Na2SeO4 (Fddd, #70), neutral selenium vacancy (V_Se), 28-atom host supercell
functional: DFT-PBE
mean outward shift of the defect site's first shell of neighbours: -0.372 Å
largest shift of a host atom: 0.373 Å

Sn2GeSi (R3m, #160)
functional: DFT-PBE
density of states within about 0.4 eV of the Fermi level: 0.213 states/eV per atom

Sn2Si3Ge5 (Cm), neutral Si vacancy (site 2 of 3), 30-atom cell, from the pure elements
functional: DFT-PBE
remark: doubtful
formation energy: 1.07 eV

rutile SnO2, (001) slab, thickness t = 6.4 Å
functional: DFT-PBEsol
ionization potential: 6.93 eV
experiment: SnO2 (P42/mnm): ionisation energy 7.9 eV

SnSi3C4 (P3m1, #156), neutral tin vacancy (V_Sn), 32-atom host supercell
functional: DFT-PBEsol
mean outward shift of the defect site's first shell of neighbours: -0.010 Å
largest shift of a host atom: 0.164 Å

Pd4GeSi3 (Pm)
functional: DFT-r2SCAN
remark: doubtful: the average over energy may be far from the value at the Fermi level itself, and can even change the other way
density of states within about 0.4 eV of the Fermi level: 0.260 states/eV per atom

LiCl (R-3m, #166), chlorine-site sulfur (S_Cl), 6.25% S doping, +1% biaxial strain in the (111) plane
functional: HSE06@PBE
calculated widest gap near the Fermi level: 5.058 eV
calculated gap between filled and empty levels: 1.724 eV
net spin moment of the cell: 1 μB
largest spin moment on one atom: 0.406 μB
experiment: undoped LiCl (phase not stated): band gap 9.4 eV (minimum gap)

HFeSe2 (Pnnm, #58), iron-site magnesium (Mg_Fe), 12.5% Mg-doped, at a (001) biaxial strain of +0.8% (ordered structure's axes)
functional: DFT-PBEsol
lattice constant a: 5.243 Å
lattice constant b: 5.842 Å
lattice constant c: 3.670 Å
mean distance from the doped site to its 6 nearest neighbours: 2.549 Å
change in volume per atom: 2.082 %

HfTaSi4 (Pmma, #51), (100) slab, thickness t = 5.4 Å
functional: DFT (LDA)
surface energy: 1.75 J/m²

YCu2Er (Fm-3m, #225), copper-site gold (Au_Cu), 1-in-16 replacement
functional: SevenNet-0 (machine-learned potential)
substitution energy: -1.19 eV

Hf3Zr2C5 (R-3m, #166)
functional: DFT-PBE
remark: doubtful: it includes the strain energy of another functional's geometry
formation energy: -0.95 eV per atom

SrHfO3 (Imma), F substituting for O (4-fold site), 16.7% F
functional: DFT-r2SCAN
lattice constant a: 5.770 Å
lattice constant b: 8.084 Å
lattice constant c: 5.953 Å
mean distance from the doped site to its 2 nearest neighbours: 2.230 Å
change in volume per atom: 2.151 %

BN (F-43m), (110) surface, 15.3 Å film
functional: DFT-r2SCAN
electron affinity: 3.79 eV
experiment: BN (cubic, F-43m): electron affinity -0.3 eV

TiN (I4/mmm, #139), neutral nitrogen interstitial (N_i), 32-atom supercell at -1% equibiaxial strain parallel to (001), N-rich growth conditions
functional: PET-OMat-S (machine-learned potential)
formation energy: 4.79 eV

TiMoSe2Te2 (P3m1, #156), neutral selenium antisite on the tellurium site (Se_Te) (next to 3 Mo), 24-atom host supercell
functional: PBE+rVV10L
density of states within about 0.4 eV of the Fermi level: 0.416 states/eV per atom

HfTaNbC3 (Imm2, #44), (010) slab, thickness t = 6.7 Å
functional: PET-OMAD-S (machine-learned potential)
surface energy: 1.75 J/m²